compound & case & theory & remark & result \\
\hline
c-BP & yttrium replacing boron, charge state 0, optimized geometry with off-center Y & DFT (PBEsol) & from a small supercell, whose images affect the defect strongly & minimum principal value of the onsite force-constant tensor Φ$_{ii}$ of the yttrium atom 9.7 eV/Å²; middle eigenvalue of the on-site force-constant matrix of Y 24.2 eV/Å²; on-site force constant of Y along the stiffest direction 24.2 eV/Å² \\
GaN & yttrium replacing gallium, electrically neutral & hybrid DFT (HSE06) & from a small supercell, whose images affect the defect strongly & minimum principal value of the onsite force-constant tensor Φ$_{ii}$ of the yttrium atom 18.3 eV/Å²; middle eigenvalue of the on-site force-constant matrix of Y 22.0 eV/Å²; on-site force constant of Y along the stiffest direction 22.0 eV/Å² \\
InAs & yttrium replacing indium, electrically neutral & hybrid DFT (HSE06) & - & Y self-force constant (same in all directions) 9.0 eV/Å² \\